Simulation summary

formula	symmetry	case	theory	remark	result
AlNi7	P2/m	-	BEEF-vdW	-	density of states within about 0.2 eV of the Fermi level 1.476 states/eV per atom; spin polarisation near the Fermi level -65.18 %; largest spin moment on one atom 0.590 μB
B2 RuAl	-	+4.5% shear strain between [001] and [110]	HISS	-	density of states within about 0.2 eV of the Fermi level 0.552 states/eV per atom; mean Fermi velocity 7.100 10⁵ m/s; energy relative to the unstrained cell 11.43 meV/atom; shear stress 6.078 GPa
In3Se	Imm2	-	PBEsol	doubtful: it relaxed to a cell whose proportions differ from the given one's by over 8%	density of states within about 0.2 eV of the Fermi level 0.320 states/eV per atom; mean Fermi velocity 8.950 10⁵ m/s
AgIn8	I4/mmm	at 2 GPa	PBEsol	-	density of states within about 0.2 eV of the Fermi level 0.421 states/eV per atom
Al3Cu7	Cm	-	PBEsol	-	density of states within about 0.2 eV of the Fermi level 0.229 states/eV per atom
CoNiCu3Al5	Cm	-	MS-PBEl	-	density of states within about 0.2 eV of the Fermi level 0.352 states/eV per atom
NiAgPd2In2	P3m1	on the lattice of NiAgCu2In2	WC	-	density of states within about 0.2 eV of the Fermi level 0.425 states/eV per atom
HfFeAl5	P4/mmm	at 5 GPa	WC	-	density of states within about 0.2 eV of the Fermi level 0.375 states/eV per atom
BaIr2Ga5	Immm	-	r2SCAN	-	density of states within about 0.2 eV of the Fermi level 0.394 states/eV per atom
VCu3	Fm-3m	-	N12	-	density of states within about 0.2 eV of the Fermi level 0.572 states/eV per atom; mean Fermi velocity 2.624 10⁵ m/s; shear modulus (Hill average) 58.96 GPa; Young's modulus (Hill average) 157.1 GPa; Poisson's ratio (Hill average) 0.332; longitudinal speed of sound in a polycrystal 5.294 km/s
RuAg6Pd2	Immm	-	PBEsol	doubtful	density of states within about 0.2 eV of the Fermi level 0.803 states/eV per atom; largest spin moment on one atom 1.465 μB
Ta3WS6	R3	+2.4% uniaxial strain along [11-20]	r2SCAN	-	density of states within about 0.2 eV of the Fermi level 0.485 states/eV per atom; energy relative to the unstrained cell -2.268 meV/atom; uniaxial stress, positive in tension -0.706 GPa
ZrCuSi	P63/mmc	-	optB86b-vdW	-	density of states within about 0.2 eV of the Fermi level 0.485 states/eV per atom
SnReSSe3	Pm	-	HSE06	-	density of states within about 0.2 eV of the Fermi level 0.324 states/eV per atom; spin polarisation near the Fermi level 19.58 %; largest spin moment on one atom 1.734 μB
Pt2Cu3	I4/mmm	on the lattice of Au2Cu3	BEEF-vdW	-	density of states within about 0.2 eV of the Fermi level 0.464 states/eV per atom
BaBiF6	R-3m	-	optB88-vdW	-	density of states within about 0.2 eV of the Fermi level 0.418 states/eV per atom
Zr2Si	I4/mcm	+1.2% uniaxial strain along [110]	rVV10	-	density of states within about 0.2 eV of the Fermi level 0.518 states/eV per atom
RhIrAl	Fmmm	-	r2SCAN	-	density of states within about 0.2 eV of the Fermi level 0.538 states/eV per atom
CaLaFe4Pb4	P4/mmm	-	HSE06	-	density of states within about 0.2 eV of the Fermi level 0.355 states/eV per atom; spin polarisation near the Fermi level -34.52 %; largest spin moment on one atom 3.424 μB
PtPdAuGa	P4mm	-	r2SCAN+SOC	-	density of states within about 0.2 eV of the Fermi level 0.285 states/eV per atom; mean Fermi velocity 8.659 10⁵ m/s
Bi2Te3-type In2Te3	-	at 2 GPa	rVV10	-	density of states within about 0.2 eV of the Fermi level 0.300 states/eV per atom
Hf5Te4	I4/m	+1% biaxial strain in the (001) plane	PBEsol	-	density of states within about 0.2 eV of the Fermi level 0.492 states/eV per atom; energy relative to the unstrained cell 1.234 meV/atom; mean in-plane stress, positive in tension 0.928 GPa
4H-Ag	-	-2% uniaxial strain along [0001]	AM05	-	density of states within about 0.2 eV of the Fermi level 0.279 states/eV per atom; mean Fermi velocity 13.46 10⁵ m/s
Cu3Se2	R32	on the lattice of Pd3Se2	HSE06	-	density of states within about 0.2 eV of the Fermi level 0.809 states/eV per atom; elastic constant C11 63.00 GPa; elastic constant C12 34.65 GPa; elastic constant C13 40.92 GPa; elastic constant C33 24.62 GPa; elastic constant C44 3.96 GPa
Zr3MoRu2Si3	Amm2	-1% uniaxial strain along [001]	r2SCAN	doubtful: the average over energy may be far from the value at the Fermi level itself, and can even change the other way	density of states within about 0.2 eV of the Fermi level 0.330 states/eV per atom
Fe2Al	P-3m1	-	LDA	-	density of states within about 0.2 eV of the Fermi level 0.749 states/eV per atom; mean Fermi velocity 3.586 10⁵ m/s; spin polarisation near the Fermi level 1.59 %; largest spin moment on one atom 1.858 μB; shear modulus (Hill average) 88.52 GPa; Young's modulus (Hill average) 228.8 GPa
ordered SbGaS0.5Te2.5	Cm	-	PBEsol	-	density of states within about 0.2 eV of the Fermi level 0.160 states/eV per atom
AgCu8	C2/m	-	MVS	doubtful: the k-mesh, or the interpolation on it, may be too coarse	density of states within about 0.2 eV of the Fermi level 0.296 states/eV per atom
ordered Ag2In0.5Ga2.5	Cm	-	r2SCAN	-	density of states within about 0.2 eV of the Fermi level 0.303 states/eV per atom
CoPd3Pt3	R3m	on the lattice of CoPd3Ni3	PBEsol	-	density of states within about 0.2 eV of the Fermi level 1.284 states/eV per atom; spin polarisation near the Fermi level -0.69 %; largest spin moment on one atom 1.742 μB
InSbTe3	P3m1	-	r2SCAN+SOC	-	density of states within about 0.2 eV of the Fermi level 0.083 states/eV per atom
KCd2Ge2As3	R-3m	-	PBEsol	-	density of states within about 0.2 eV of the Fermi level 0.272 states/eV per atom